First-principles data

RPBE//rev-vdW-DF2 run on SiH₄* → SiH₃* + H* on Mo(110) already carrying 3.6 × 10¹⁴ Br adatoms/cm², simulation cell of 1.12 nm² in the surface plane (remark: an adsorbed state may be short-lived; it may split as it lands) finished: activation barrier relative to the adsorbed reactant = 0.06 eV
optB88-vdW//rev-vdW-DF2 run on decomposition of adsorbed SiCl₂(CH₃)₂ to adsorbed SiCl₂CH₃ and adsorbed CH₃ on the Ru(0001) surface (remark: the same calculation in rev-vdW-DF2 missed its lab check; the path may rise further; only an estimate, as no saddle converged; further bonds break past the saddle) finished: activation barrier relative to the adsorbed reactant = 0.27 eV, saddle-point energy with respect to the gaseous reactant = -0.50 eV